BiLi4K2Sb in Pmm2 | r2SCAN+rVV10 | ΔE_hull 1 meV/atom | atomisation energy per atom 2.35 eV/atom | crystallographic density D_x 3.27 g/cc | formation energy with SOC -0.633 eV/atom
RbInSnCl4 in I4mm | r2SCAN+rVV10 | energy offset between the first and second valence bands 2.21 eV